DFT results

crystal	case	theory	minimum Ru–F interatomic distance in charge state +4 [Å]	minimum Ru–F interatomic distance in charge state +3 [Å]	minimum Ru–F interatomic distance in charge state +2 [Å]	minimum Ru–F interatomic distance in charge state +1 [Å]	minimum Ru–F interatomic distance in charge state 0 [Å]	minimum Ru–F interatomic distance in charge state -1 [Å]
sellaite (MgF2)	ruthenium interstitial (Ru_i)	DFT (r2SCAN)	1.90	1.98	2.04	2.09	2.14	2.12